DFT results

LDA+SOC run on BaRhO3 (P63/mmc) finished: V/N = 13.5 Å3/atom
GGA-PBEsol run on InZrN2 (R-3m) finished: V/N = 12.5 Å3/atom
BLYP run on Pd3InSn2 (P6/mmm), P6/mmm order with 60% unlike pairs finished: DOS within ~0.4 eV of E_F = 0.367 states/eV per atom
SevenNet-0+D3(BJ) (machine-learned potential) run on Sr2Zr3O8 (C2/m), at 12 GPa finished: V/N = 14.0 Å3/atom